Computed values

r2SCAN+rVV10 gives the band of the antisymmetric deformation of CH3 bonded to N (mixed with the umbrella of CH3 bonded to N; the higher in wavenumber of 2 such; 16 modes per cell) at the reacting site after the step Hf(NMe2)4 → Hf(NMe2)3* + NMe2* on Ru(0001)-(2×2)-O (hcp hollow, 1/4 ML) (cell area 1.0 nm²) (remark: such values missed their lab check in r2SCAN+rVV10; the product may have lower forms) a position of the band's lowest-lying mode in the harmonic approximation of 1437 cm⁻¹ and a harmonic vibrational frequency of the band's highest mode of 1510 cm⁻¹.